Simulation summary

* hcp Ru(0001) roughened by a two-layer-high mound of about one monolayer of its own atoms, 101 Å² surface cell: r2SCAN + Boltzmann transport (remark: this method missed its lab check) 1 − p, with p the Fuchs specularity parameter (0 for specular reflection) 0.842, thickness-normalized surface resistivity contribution, Δρ·t per surface, thick film 6.03 μΩ cm nm